Calculated properties

| Crystal | Functional | Remark | log10(k_des/s⁻¹) at 200 °C | log10(k_des/s⁻¹) at 300 °C | log10(k_des/s⁻¹) at 400 °C |
|---|---|---|---|---|---|
| CH3CH(CH3)NCHCH3 adsorbed on Al/Cu-terminated θ-CuAl2(101) | detailed balance with unit sticking on r2SCAN+rVV10//rev-vdW-DF2 | the same calculation in rev-vdW-DF2 missed its lab check on binding energies | 4.1 | 6.6 | 8.3 |